When an O atom (bonded to 2 Ga and 1 Zn; 2.48 Å from the defect) at an O vacancy (charge +2; the missing O was bonded to 2 Ga and 1 Zn; nearest metals Ga at 1.6 Å, Ga at 2.4 Å, Zn at 2.7 Å, Ga at 3.0 Å and Ga at 3.5 Å) in amorphous oxide with a metal composition of In:Ga:Zn = 1:4:1 is calculated with LAK on r2SCAN geometries (remark: such values missed their lab check; a learned potential made the glass; includes a lasting rearrangement of the glass), the C_Q(¹⁷O) is 6.07 MHz.

When a twofold-coordinated O with a dangling bond (bonded to two Hf) near the a-HfO<sub>2</sub>/monolayer-WSe<sub>2</sub> interface (1.2 Å into the amorphous HfO2 from interface 2, total charge 0, reaction: O-H + H′2 → O-H′ + HH′) is calculated with r2SCAN+rVV10 + harmonic transition-state theory (remark: one path at one site in one model; an end point may not be fully relaxed; more than one step, with one saddle converged; only H's modes are counted; no tunnelling; not checked against measurements), the hydrogen-to-deuterium isotope effect on the forward reaction rate at 125 °C is 5.3, the hydrogen-to-deuterium isotope effect on the forward reaction rate at 400 °C is 3.4, the KIE (k<sub>H</sub>/k<sub>D</sub>) of the reverse reaction at 125 °C is 5.3 and the KIE (k<sub>H</sub>/k<sub>D</sub>) of the reverse reaction at 400 °C is 3.4.

We ran r2SCAN+rVV10 on the etch step (*O)2SiF2 + Cl2(g) → (*O)SiClF2 + *OCl (Cl2 breaking the Si-O back bond; once the site has reacted with 1 HF) on a-SiO<sub>2</sub> (1.4 free OH nm⁻²) (Si site with initial bond lengths Si-F 1.58, 1.58 Å and Si-O 1.59, 1.61 Å, breaking the 1.61 Å bond, 1.45 nm² cell) (remark: one patch of a glass that a learned potential made; one site of one small amorphous model; other bonds change too; the surface is metastable, as it has a lower form) and found that its computed band gap of the thin slab at the transition state, including surface states is 3.23 eV and its computed band gap of the thin slab with adsorbed products, including surface states is 3.97 eV.

We ran r2SCAN meta-GGA on a complex of tungsten incorporated on the hafnium sublattice and strontium incorporated on the hafnium sublattice in monoclinic hafnium oxide [P2<sub>1</sub>/c, No. 14] (defect charge of 0) and found that its Bader partial charge q on one oxygen atom lying 1.3 Å from the defect center is -1.17 e, its Bader partial charge q on one oxygen atom lying 1.4 Å from the defect center is -1.11 e, its Bader partial charge q on one oxygen atom lying 2.4 Å from the defect center is -1.18 e, its average partial charge from Bader analysis of 2 oxygen atoms 2.7 Å away from the defect center is -1.30 e, its Bader partial charge q on one oxygen atom lying 2.8 Å from the defect center is -1.33 e and its Bader partial charge q on one oxygen atom lying 3.1 Å from the defect center is -1.29 e.

When an O atom (bonded to 4 In; 2.80 Å from the defect) at an O vacancy (charge 0; the missing O was bonded to 3 In; nearest metals In at 1.7 Å, In at 2.1 Å, In at 3.4 Å, In at 3.6 Å and In at 3.8 Å) in a-In-Zn-O (cation ratio In:Zn = 2:1) is calculated with r2SCAN meta-GGA (remark: such values missed their lab check; a learned potential made the glass; it may ionize in a larger cell), the C_Q(¹⁷O) is 1.12 MHz and the quadrupolar asymmetry is 0.85.

When the reaction Si-Si + CH3OH → Si-OCH3 + H-Si of one molecule with one Si-Si bond in a-Si:H (10% H, H<sub>12</sub>Si<sub>108</sub> cell) (at one 2.47 Å bond selected for its low-energy transition state, attacked Si coordinated to 4 Si, leaving Si to 4 Si at 102°, 104° and 135° to that bond) is calculated with PBE0-D3(BJ) on r2SCAN+rVV10 geometries (remark: a learned potential made the glass; the highest of 3 saddles), the computed electronic gap of the cell at k = 0 in the transition state (TS) is 2.00 eV.

When the reaction SiH(CH3)3* → Si(CH3)3* + H* on Ru(0001) precovered with 3.1 Me-amd per nm² (1.59 nm² cell, Me-amd: N,N'-dimethylacetamidinate) is calculated with RPBE//rev-vdW-DF2 (remark: the barrier may be too high, as the path starts above the reactants' lowest state), the E<sub>a</sub>,app (from the gas-phase reactant) is 3.14 eV.

When Cd on Ga's site next to a vacancy of P in zinc-blende GaP [F-43m] (charge +1, spin 1/2, about Cs symmetry, nucleus: Ga with 4 P at 2.36 to 2.39 Å, 3.68 Å from the atom with the most spin, mean of 2 alike, the higher in isotropic coupling's size of 2 such) is calculated with r2SCAN on HSE06 geometries (remark: this charge is never the stable one), the atomic spin population (Voronoi partitioning) is 0.007 electrons.

When a shorted capacitor of tetragonal (P4mm) PbZr0.5Ti0.5O3 (001) between Rh-ended RhAl(001) electrodes (16 cation planes thick, ending in (Zr,Ti)O2 below and PbO above, ordered alloy, CsCl-type RhAl strained to fit the film, abrupt single-domain model) is calculated with RPBE on r2SCAN+rVV10 geometries (remark: not checked against measurements; the electrode is strained by up to 5.2%), the energy difference between polarization states (up minus down) is -1.29 J/m2.

When vanadium incorporated on the lanthanum sublattice in A-type lanthanum oxide (charge +1, spin 1/2, about Cs symmetry, nucleus: La with 7 O at 2.33 to 2.72 Å, 3.4 Å from the atom with the most spin, mean of 2 alike) is calculated with r2SCAN on HSE06 geometries (remark: hardly checked against measurements for such a metal; the isotropic part lacks core polarization), the ¹³⁹La isotropic hyperfine coupling constant is 4.66 MHz and the axial component T of the ¹³⁹La A-tensor (A∥ = a<sub>iso</sub> + 2T) is 0.35 MHz.

When BF(CH<sub>3</sub>)<sub>2</sub> + HF → BF<sub>2</sub>CH<sub>3</sub> + CH<sub>4</sub> (gas-phase protonolysis) is calculated with r2SCAN-D4//ωB97X-D3(BJ) (remark: the same calculation in ωB97M-V missed its lab check on activation energies), the activation enthalpy at 298 K relative to the separated reactants on the singlet surface is 68.1 kJ/mol.

When InGaZnO<sub>4</sub> (space group R3m) doped with 1.4×10²¹ cm⁻³ Re on 11.1% of the Zn sites (crystal with Ga and Zn in separate layers, ordered array of neutral dopants, lattice fixed at undoped r2SCAN, site symmetry 1, no SOC) is calculated with HSE06 on r2SCAN geometries (remark: this method missed its lab check; another form is close in energy, and other methods may prefer it), the Burstein–Moss shift ΔE<sub>BM</sub> (undoped host, rigid bands, same electron concentration) is 1.341 eV, the optical effective mass of the undoped host in the rigid-band approximation at the same electron concentration is 0.455 m_e and the unscreened plasma frequency ħω_p (rigid-band model of the undoped host, same electron density) is 2.03 eV.

We ran HSE06-D3(BJ)//r2SCAN+rVV10 on the reaction B(C2H5)3(g) + NH2* → NH(B(C2H5)2)* + C2H6(g) (exchange with a surface group; the two bonds swap partners) at a surface Al atom on otherwise hydrogen-covered AlN(0001) surface (H on three top atoms in four, a neighbouring Al bears H, 1.00 nm² cell) (remark: not checked against measurements; includes a rearrangement of the surface; the surface rearranged as it relaxed) and found that its adsorption energy E<sub>ads</sub> of the reactant (negative = exothermic) is -1.08 eV.

We ran HISS on As on Si's site next to interstitial H in 4H-SiC [P63mc] (on the hexagonal site of Si, net spin 0 μB at charge +2 and 1 μB at charge +1, in a metastable form at charge +1) (remark: one charge is never the lowest (negative U); the pair isn't bound at some charges; one vibration describes it poorly; such barriers missed their lab check, and real ones can be far lower) and found that its classical barrier to hole trapping by the defect in charge state +1, from configuration-coordinate curves is 0.08 eV.

When N<sub>2</sub>H<sub>4</sub>* → 2 NH<sub>2</sub>* on Cl-precovered Ir(111) (7.8 Cl/nm²) (lateral cell area: 1.03 nm²) is calculated with r2SCAN+rVV10//rev-vdW-DF2 (remark: the same calculation in rev-vdW-DF2 missed its lab check on clean surfaces' barriers; the layer rearranges into a higher form than its reference, and a lower one may exist; the search may have missed a lower arrangement of the layer; the saddle is mainly another motion than the bond's breaking), the activation energy from the adsorbed reactant is 1.28 eV and the E<sub>a</sub>,rev (from separately adsorbed products) is 0.89 eV.

We ran HSE06 on r2SCAN geometries on an O atom (bonded to 2 In, 1 Ga and 1 Zn; 2.73 Å from the defect) at interstitial H (charge +1; as a hydroxyl; nearest metals Zn at 2.3 Å, Ga at 2.5 Å, In at 2.6 Å, In at 3.4 Å and In at 3.4 Å) in amorphous oxide with a metal composition of In:Ga:Zn = 4:1:1 (remark: such values missed their lab check; a learned potential made the glass; includes a lasting rearrangement of the glass) and found that its C_Q(¹⁷O) is -1.03 MHz.

We ran harmonic transition-state theory on r2SCAN+rVV10//rev-vdW-DF2 on C–SiI bond scission in cyclo[C(CH<sub>3</sub>)(SiI)CHCHCHCH]* giving (MeCp)* + SiI* on Si-terminated HfSi(210) (lattice axes b < c < a) (remark: the same calculation in rev-vdW-DF2 missed its lab check on barriers) and found that its log10 k<sub>fwd</sub> (s⁻¹) at 200 °C is 6.0, its log10 k<sub>fwd</sub> (s⁻¹) at 300 °C is 7.2, its log10 k<sub>fwd</sub> (s⁻¹) at 400 °C is 8.1 and its log10 of the reverse rate constant in s⁻¹ at 300 °C, per site at unit coverages is 4.6.

When the adsorbed product of the step WCl5 → WCl4* + Cl* on bare TiN(100) (coverage 0.86 per nm²) is calculated with r2SCAN on r2SCAN+rVV10 geometries (remark: may be in another magnetic state; the product may have lower forms), the surface work function in the presence of the adsorbate is 4.42 eV.

We ran r2SCAN ΔSCF on HSE06 geometries on an As atom (bonded to 1 Al at 2.41 Å, 2 Ga at 2.51 to 2.52 Å and 1 As at 2.51 Å; 2.5 Å from the defect's centre; 1.1 Å into the GaAs from the interface) at an As dangling bond (backed by two Ga) (charge +1; 0.8 Å into the GaAs from the interface) in a stack of Al<sub>2</sub>O<sub>3</sub>/GaAs(001) stack (As-terminated substrate) (remark: atoms' shifts narrowly missed their lab check; one small model of the interface) and found that its As 3d CLS vs. the mean BE in the defect-free GaAs interior is 0.70 eV.

When a shorted capacitor of wurtzite Al0.67Sc0.33N (0001) on Pt(111) and under W-ended WN(0001) (8 cation planes thick, ordered alloy with zigzag chains of the rarer cation, fcc Pt and NiAs-type WN strained to fit the film, abrupt single-domain model, polarized toward the top interface, planes counted from the interface that the polarization points away from) is calculated with r2SCAN+rVV10 (remark: not checked against measurements), the N(E<sub>F</sub>) in cation plane 7 is 0.014 per eV per cation and the N(E<sub>F</sub>) in cation plane 8 is 0.079 per eV per cation.

When the band of the symmetric Si-H stretch of SiH3 bonded to Si (one mode per cell) at the reacting site after the step Si2H6(g) → Si2H5* + H* (at the two atoms of one dimer (bare Si and bare Ge)) on otherwise hydrogen-saturated 2×1 silicon (001) surface (A<sub>cell</sub> = 2.4 nm²) is calculated with rev-vdW-DF2 (remark: not checked against measurements; the product may have lower forms), the integrated IR absorption intensity per cell, polarised along the surface normal is 0.2 km/mol.

When the polar Pca2₁ phase of HfO<sub>2</sub> with 6.25 cat.% Y and 3.12 cat.% Mo (cell and ions relaxed to zero stress, single Hf<sub>29</sub>Y<sub>2</sub>MoO<sub>64</sub> SQS cell) is calculated with HSE06 hybrid DFT (remark: not checked against measurements), the bulk modulus (Voigt–Reuss–Hill average) is 194 GPa and the shear modulus (Voigt–Reuss–Hill average) is 109 GPa.

When heavily selenium-doped 3C-SiC (F-43m) with 1.56% carbon-site substitution (7.6×10²⁰ cm⁻³) (periodic neutral impurities, r2SCAN lattice of the undoped host, spin-orbit coupling neglected) is calculated with TASK on r2SCAN geometries (remark: the same calculation in HSE06 missed its lab check; the Fermi level is uncertain), the E<sub>F</sub> − E<sub>V</sub> is 2.451 eV.

When HCOO adsorbed on Mo(321) precovered with 2.7 CH2CHCH2 per nm² (1.11 nm² cell) is calculated with optB88-vdW//rev-vdW-DF2 (remark: the same calculation in rev-vdW-DF2 missed its lab check on clean surfaces), the formation energy taking H<sub>2</sub>O(g), CH<sub>4</sub>(g) and H<sub>2</sub>(g) as reference states is -0.37 eV and the adsorption energy relative to that on the clean surface (positive = destabilized) is 0.22 eV.

We ran r2SCAN on HSE06 geometries on a complex of tungsten incorporated on the hafnium sublattice and magnesium incorporated on the hafnium sublattice in HfZrO<sub>4</sub> (HZO) [Pc, No. 7] (polar orthorhombic phase, Hf and Zr in alternate (001) planes, charge +1, spin 1/2, about C1 symmetry, nucleus: O with 2 Zr at 2.04 to 2.12 Å and 1 Hf at 2.16 Å, 2.8 Å from the atom with the most spin) and found that its C<sub>Q</sub>(¹⁷O) is 2.01 MHz and its atomic spin population (Voronoi partitioning) is 0.028 electrons.

We ran HISS on an O vacancy near the interface of orthorhombic HfO2(100) on amorphous Al2O3 (5.1 Å into the amorphous Al2O3 from interface 2, at a site bonded to 3 Al) (remark: one site in one model; a lower structure may be missing; the same calculation in HSE06 missed its lab check) and found that its spacing of the (q/q−1) and (q+1/q) charge transition levels, U_eff = ε(q/q−1) − ε(q+1/q), at q = +1 is -0.11 eV.

We ran r2SCAN+rVV10 on Hf<sub>0.75</sub>Zr<sub>0.25</sub>O<sub>2</sub> (Pca2₁) doped with Ge at 3.12% of the cation sublattice (fully relaxed (zero stress), one Hf<sub>23</sub>Zr<sub>8</sub>GeO<sub>64</sub> SQS realization, single ferroelectric domain, Voigt axes 1 ∥ long lattice vector and 3 ∥ P counted from fluorite) (remark: not checked against measurements) and found that its stiffness matrix element C11 is 364 GPa, its stiffness matrix element C22 is 402 GPa, its stiffness matrix element C33 is 398 GPa, its stiffness matrix element C23 is 133 GPa, its stiffness matrix element C13 is 107 GPa and its stiffness matrix element C12 is 139 GPa.

We ran r2SCAN meta-GGA on P on Si's site near Si on Ni's site in Ni<sub>2</sub>Si (dinickel silicide) [Pnma, No. 62] (replacing one 4c Ni atom whose nearest neighbor is Si at 2.29 Å) (remark: another form has nearly the same energy) and found that its distance of the P defect from the nearest ideal Si lattice position is 0.17 Å.

We ran LAK on r2SCAN geometries on a Ga atom (neighbours O at 1.86, 1.87 and 1.91 Å; nearest metal Zn at 3.03 Å; 2.13 Å from the defect) with the most spin in its sphere at an O vacancy holding one H (charge 0; as H on metal; the missing O was bonded to 1 In, 1 Ga and 1 Zn; nearest metals Ga at 2.1 Å, Zn at 2.2 Å, In at 2.2 Å, Zn at 3.3 Å and Zn at 3.5 Å) in amorphous In-Ga-Zn oxide (In:Ga:Zn = 1:3:6) (remark: a learned potential made the glass; it may ionize in a larger cell; this form is never the stable one in HSE06) and found that its s-projected atomic spin population (PAW sphere) is 0.197 electrons, its p-orbital spin population in the atom's PAW sphere is 0.128 electrons and its d-orbital spin population in the atom's PAW sphere is -0.005 electrons.

When an O atom (bonded to 2 Ga and 2 Zn; 2.44 Å from the defect) at an O vacancy holding two H (charge 0; as two H on metals; the missing O was bonded to 3 Ga; nearest metals Ga at 1.8 Å, Ga at 2.1 Å, Ga at 2.2 Å, Ga at 3.1 Å and Zn at 3.4 Å) in a-Ga-Zn-O (cation ratio Ga:Zn = 5:1) is calculated with r2SCAN meta-GGA (remark: not checked against measurements; a learned potential made the glass; with the core hole its sign may differ), the initial-state oxygen 1s core-electron binding energy minus its mean value in the film without defects is 0.08 eV and the initial-state ΔBE(O 1s) vs. the same atom without the defect is -0.12 eV.

When the reaction Rh(acac)(cod)* → Rh(cyclo[CCH2CH2CHCHCH2CH2CH])(acac)* + H* on Rh(211) precovered with 7.3 CO per nm² (1.78 nm² cell, acac: acetylacetonate, cod: 1,5-cyclooctadiene) is calculated with optB88-vdW//rev-vdW-DF2 (remark: the same calculation in rev-vdW-DF2 missed its lab check on clean surfaces' barriers), the activation energy from the adsorbed reactant is 0.93 eV, the E<sub>a</sub>,app (from the gas-phase reactant) is -1.29 eV and the difference in gas-referenced transition-state energy between the covered and clean surfaces (covered − clean) is 1.90 eV.

We ran a mean-field microkinetic model on r2SCAN+rVV10//rev-vdW-DF2 (worse than guessing on published processes) on thermal ALD of Co on Co(0001) from Co(EtCp)2, then H2O2 (doses: 10 Pa for 2 s then 100 Pa for 10 s, with 5 s purges) (remark: this model missed its lab check; the model has no sink for the precursor's carbon, so any that stays limits growth; saturation is unsure, as dense layers rebuild the surface; self-limited growth, with solid Co3O4 favoured) and found that its net number of Co atoms deposited per unit area per cycle at 300 °C is 1.2 atoms/nm².